At the r²SCAN level, LiGa4Al12As16(110) surface (I-43m) shows a r²SCAN adsorption energy E_ads of molecularly adsorbed NH3 of -1.63 eV.
At the r²SCAN level, orthorhombic zinc tin nitride(010) surface (Pna2_1) shows a r²SCAN adsorption energy E_ads of molecularly adsorbed NH3 of -1.53 eV.
At the r²SCAN level, Y2Mg2Si2Te(11-20) surface (R3m) shows a r²SCAN adsorption energy E_ads of molecularly adsorbed NH3 of -1.30 eV.
According to r²SCAN, the (0001) surface of Ba5As3 (P63/mcm) has a r²SCAN adsorption energy E_ads of molecularly adsorbed NH3 of -0.59 eV.
According to r²SCAN, the (101) surface of Fe5Sn7 (I4mm) has a r²SCAN adsorption energy E_ads of molecularly adsorbed NH3 of -1.10 eV.
According to r²SCAN, LaZr3C2N2(0001) surface (R-3m) has a r²SCAN adsorption energy E_ads of molecularly adsorbed NH3 of -0.81 eV.
At the r²SCAN level, La8SiTe4S3(01-12) surface (R-3m) shows a r²SCAN adsorption energy E_ads of molecularly adsorbed NH3 of -0.81 eV.
According to r²SCAN, Sc6As5Se(01-18) surface (R3m) has a r²SCAN adsorption energy E_ads of molecularly adsorbed NH3 of -1.24 eV.
According to r²SCAN, Zr2CO(10-14) surface (R-3m) has a r²SCAN adsorption energy E_ads of molecularly adsorbed NH3 of -1.02 eV.
At the r²SCAN level, the (010) surface of Eu4MgC3P2 (Pnma) shows a r²SCAN adsorption energy E_ads of molecularly adsorbed NH3 of -1.00 eV.
According to r²SCAN, CaEu2As4(311) surface (Fdd2) has a r²SCAN adsorption energy E_ads of molecularly adsorbed NH3 of -0.97 eV.
According to r²SCAN, TiW2Cr2Co5Ge5(010) surface (Imm2) has a r²SCAN adsorption energy E_ads of molecularly adsorbed NH3 of -1.00 eV.
According to r²SCAN, the (112) surface of BaMn2AsN (Cmcm) has a r²SCAN adsorption energy E_ads of molecularly adsorbed NH3 of -0.65 eV.
According to r²SCAN, the (10-1) surface of Ca2HgGa (P21/m) has a r²SCAN adsorption energy E_ads of molecularly adsorbed NH3 of -0.79 eV.
According to r²SCAN, cubic K2Sn2O3(201) surface has a r²SCAN adsorption energy E_ads of molecularly adsorbed NH3 of -1.16 eV.
At the r²SCAN level, CaZrBi2(10-10) surface (P-3m1) shows a r²SCAN adsorption energy E_ads of molecularly adsorbed NH3 of -1.07 eV.